Computed values

gas-phase dissociation Pd(NH2)(hfac)⁺ → Pd(hfac) + NH2⁺, hfac: hexafluoroacetylacetonato | ωB97M-V//ωB97X-D3(BJ) (remark: not checked against measurements) | ΔE_diss(0 K) 4.63 eV
gas-phase dissociation Ti(NCO)(NMe2)3⁻ → Ti(NMe2)3⁻ + NCO | ωB97M-V//ωB97X-D3(BJ) (remark: not checked against measurements; a ground state's spin is unsure) | ΔE_diss(0 K) 5.78 eV
the gas-phase dissociation SbCl3(PMe3)⁺ (in loosely held pieces) → SbCl2(PMe3) + Cl⁺ | ωB97M-V//ωB97X-D3(BJ) (remark: not checked against measurements) | ΔE_diss(0 K) 8.55 eV
gas-phase dissociation VCl3(NHtBu)⁻ → VCl2(NHtBu)⁻ (rearranged) + Cl | ωB97M-V//ωB97X-D3(BJ) (remark: not checked against measurements) | ΔE_diss(0 K) 4.43 eV
the gas-phase dissociation Y(OEt)3⁻ → Y(OEt)2 + OEt⁻ | ωB97M-V//ωB97X-D3(BJ) (remark: not checked against measurements) | ΔE_diss(0 K) 3.54 eV
the gas-phase dissociation Ti(OMe)4(SMe2)⁻ → Ti(OMe)3(SMe2)⁻ (as loosely held pieces) + OCH3 | ωB97M-V//ωB97X-D3(BJ) (remark: not checked against measurements) | ΔE_diss(0 K) 4.32 eV
gas-phase dissociation SeMe(NEt2)⁺ → Se(NEt2) + CH3⁺ | ωB97M-V//ωB97X-D3(BJ) (remark: not checked against measurements; the ion is at best metastable) | ΔE_diss(0 K) 4.79 eV
gas-phase dissociation Cu(nacnac)(SMe2)⁻ (in loosely held pieces) → Cu(SMe2)⁻ (as loosely held pieces) + nacnac, nacnac: N,N'-dimethyl-2,4-pentanediiminato | ωB97M-V//ωB97X-D3(BJ) (remark: not checked against measurements; a ground state's spin is unsure; the ion is at best metastable; a dipole-bound anion wouldn't show in this basis) | ΔE_diss(0 K) 2.35 eV
gas-phase dissociation Sc(OH)(OEt)2⁻ → Sc(OH)(OEt) + OEt⁻ | ωB97M-V//ωB97X-D3(BJ) (remark: not checked against measurements) | ΔE_diss(0 K) 3.46 eV
gas-phase dissociation P(SiMe3)Cl2⁻ → P(SiMe3)Cl + Cl⁻ | ωB97M-V//ωB97X-D3(BJ) (remark: not checked against measurements) | ΔE_diss(0 K) 1.06 eV
gas-phase dissociation PdF(hfac)⁺ → PdF + hfac⁺ (rearranged), hfac: hexafluoroacetylacetonato | ωB97M-V//ωB97X-D3(BJ) (remark: not checked against measurements) | ΔE_diss(0 K) 2.75 eV
gas-phase dissociation NbF4(NHtBu)⁻ → NbF4⁻ + NHtBu | ωB97M-V//ωB97X-D3(BJ) (remark: not checked against measurements) | ΔE_diss(0 K) 3.36 eV
gas-phase fragmentation [W(CO)5(PH3)]⁻ (weakly associated fragments) → [W(CO)4(PH3)]⁻ + CO | ωB97M-V//ωB97X-D3(BJ) (remark: not checked against measurements) | ΔE_diss(0 K) 0.76 eV
the gas-phase dissociation Cu(MeCp)2⁺ → Cu(MeCp) + MeCp⁺ | ωB97M-V//ωB97X-D3(BJ) (remark: not checked against measurements; a ground state's spin is unsure) | ΔE_diss(0 K) 3.39 eV
the gas-phase dissociation SiCl3(iPr-amd)⁻ → SiCl2(iPr-amd)⁻ (rearranged) + Cl, iPr-amd: N,N'-diisopropylacetamidinato | ωB97M-V//ωB97X-D3(BJ) (remark: not checked against measurements) | ΔE_diss(0 K) 2.76 eV
gas-phase dissociation Fe(C6H6)(C4H6)⁺ → Fe(C6H6)⁺ + 1,3-C4H6, ligand: butadiene | ωB97M-V//ωB97X-D3(BJ) (remark: not checked against measurements; the double hybrid and the other functionals disagree; a structure keeps a stray imaginary mode) | ΔE_diss(0 K) 1.86 eV
gas-phase dissociation CoCp(chd)⁺ → Co(chd) + Cp⁺, chd: 1,3-cyclohexadiene | ωB97M-V//ωB97X-D3(BJ) (remark: not checked against measurements; the double hybrid and the other functionals disagree; a ground state's spin is unsure) | ΔE_diss(0 K) 6.28 eV
gas-phase dissociation Zr(NH2)2(NMe2)2⁺ → Zr(NH2)2(NMe2) + NMe2⁺ (rearranged) | ωB97M-V//ωB97X-D3(BJ) (remark: not checked against measurements) | ΔE_diss(0 K) 2.52 eV
gas-phase dissociation AlMe2(hmds)⁻ → AlMe(hmds) + CH3⁻, hmds: bis(trimethylsilyl)amido | ωB97M-V//ωB97X-D3(BJ) (remark: not checked against measurements; the ion is at best metastable) | ΔE_diss(0 K) 3.50 eV
gas-phase dissociation PtCl2(tmeda)⁻ (in loosely held pieces) → PtCl(tmeda)⁻ (rearranged) + Cl, tmeda: tetramethylethylenediamine | ωB97M-V//ωB97X-D3(BJ) (remark: not checked against measurements) | ΔE_diss(0 K) 3.69 eV
gas-phase dissociation Se(NEtMe)2⁻ (in loosely held pieces) → Se(NEtMe)⁻ + NEtMe | ωB97M-V//ωB97X-D3(BJ) (remark: not checked against measurements) | ΔE_diss(0 K) 0.38 eV
gas-phase dissociation Cu(OH)(dmap)⁺ → Cu(OH) + dmap⁺ (rearranged), dmap: 1-dimethylamino-2-propoxo | ωB97M-V//ωB97X-D3(BJ) (remark: not checked against measurements; a ground state's spin is unsure; the ion is at best metastable) | ΔE_diss(0 K) -0.71 eV
gas-phase dissociation PtCpMe3⁻ (rearranged) → PtMe3⁻ + Cp | ωB97M-V//ωB97X-D3(BJ) (remark: not checked against measurements) | ΔE_diss(0 K) 1.55 eV
gas-phase dissociation Co(vtms)(CO)(NO)⁺ (rearranged) → Co(vtms)(CO) + NO⁺, vtms: vinyltrimethylsilane | ωB97M-V//ωB97X-D3(BJ) (remark: not checked against measurements; spin-contaminated) | ΔE_diss(0 K) 4.31 eV